Calculated properties

With GGA-PBEsol, we obtain for In3Sn (C2/m) a ΔE_f of 0.0 eV atom⁻¹. With MACE-MPA-0 (machine-learned potential), we obtain for Ni5Pt4Fe2Co (Pmm2) a ΔE_f of -0.1 eV atom⁻¹. With PBE+U, we obtain for Al2Zn2NiGd (Cmcm) a ΔE_f of -0.4 eV atom⁻¹. Calculations on TiSnPb2O6 (P21/c) with SevenNet-0+D3(BJ) (machine-learned potential) yield a ΔE_f of -2.0 eV atom⁻¹. With PET-MAD-S 1.6+D3(BJ) (machine-learned potential), we obtain for K5NaS3 (P-62m) a ΔE_f of -1.2 eV atom⁻¹. With GGA-PBE, we obtain for TiYO3 (Pm-3m) (remark: doubtful: it includes the strain energy of another functional's geometry) a ΔE_f of -3.0 eV atom⁻¹. With GGA-PBEsol, we obtain for AgCr3N (P-4m2) a ΔE_f of -0.1 eV atom⁻¹. With TPSS, we obtain for ZrLi5NAs2 (P4/mmm) a ΔE_f of -0.8 eV atom⁻¹. Calculations on In3CoLu2 (P63/mmc) (spins ferromagnetic) with GGA-PBE (remark: doubtful: it includes the strain energy of another functional's geometry) yield a ΔE_f of -0.2 eV atom⁻¹. With DFT-LDA, we obtain for SnTiNi4O8 (F-43m) (remark: not the ground state; doubtful: it includes the strain energy of another functional's geometry) a ΔE_f of -1.7 eV atom⁻¹. With BLYP, we obtain for TiZrSiGe (Pmmm) (remark: doubtful: it includes the strain energy of another functional's geometry) a ΔE_f of -0.3 eV atom⁻¹. Calculations on InAg (Fd-3m) with PET-OMat-S (machine-learned potential) yield a ΔE_f of 0.1 eV atom⁻¹. With revPBE, we obtain for Zr2LaKO6 (Pmm2) (remark: doubtful: it includes the strain energy of another functional's geometry) a ΔE_f of -3.0 eV atom⁻¹. Calculations on Pb2AlIr3I2 (Imm2) with r²SCAN+rVV10 (remark: doubtful: it includes the strain energy of another functional's geometry) yield a ΔE_f of 0.0 eV atom⁻¹. Calculations on GaBPSb (R3m) with PET-OMat-S (machine-learned potential) (remark: doubtful: it includes the strain energy of another functional's geometry) yield a ΔE_f of 0.0 eV atom⁻¹. With PET-OMat-S (machine-learned potential), we obtain for SiGe (I-4m2) a ΔE_f of 0.3 eV atom⁻¹. With GGA-PBEsol, we obtain for La2RuAlO6 (R-3) a ΔE_f of -2.8 eV atom⁻¹. With r²SCAN, we obtain for InCuAg (P3m1) (remark: doubtful: it includes the strain energy of another functional's geometry) a ΔE_f of 0.1 eV atom⁻¹. Calculations on AlGaAsSb (P3m1) with GGA-PBEsol yield a ΔE_f of -0.2 eV atom⁻¹. Calculations on orthorhombic NiGe (Pnma) with GGA-PBEsol yield a ΔE_f of -0.4 eV atom⁻¹. Calculations on GaInYSb3 (C2/m) with LAK (remark: doubtful: it includes the strain energy of another functional's geometry) yield a ΔE_f of -0.1 eV atom⁻¹. As measured, SrZrO3 (Pnma) has a formation enthalpy of -1767.3 kJ/mol, or -3.6634 eV/atom (298 K). With r²SCAN, we obtain for SrZrO3 (P4/mbm) a ΔE_f of -3.6 eV atom⁻¹. Calculations on ZnMo3Ta3Ge (R3) with GGA-PBEsol (remark: doubtful: it includes the strain energy of another functional's geometry) yield a ΔE_f of -0.1 eV atom⁻¹. Calculations on Nb2CN (Imm2) with r²SCAN yield a ΔE_f of -0.9 eV atom⁻¹. With rev-vdW-DF2, we obtain for PbHfCSn (P3m1) a ΔE_f of 0.3 eV atom⁻¹. Calculations on Cd7SSe3Te3 (Cm) with GGA-PBEsol yield a ΔE_f of -0.4 eV atom⁻¹. With PET-MAD-S 1.6 (machine-learned potential), we obtain for Hg6S5Se (P3m1) a ΔE_f of -0.2 eV atom⁻¹. Calculations on Al3B4N7 (Cm) with rVV10 yield a ΔE_f of -1.0 eV atom⁻¹. With PET-OMat-S (machine-learned potential), we obtain for VCoSi (F-43m) a ΔE_f of -0.5 eV atom⁻¹. Calculations on NiPdIrFe (Pmmm) with MACE-MPA-0 (machine-learned potential) yield a ΔE_f of 0.0 eV atom⁻¹. Calculations on Ti2Pd3AlCl2 (I-4m2) with DFT-LDA (remark: doubtful: it includes the strain energy of another functional's geometry) yield a ΔE_f of -0.8 eV atom⁻¹. Calculations on HgZn2STe2 (P3m1) with PET-OMat-S (machine-learned potential) yield a ΔE_f of -0.4 eV atom⁻¹.